Simulation summary

epsilon-Co (P4₁32) by r2SCAN meta-GGA => mean Co on-site force constant 145 N/m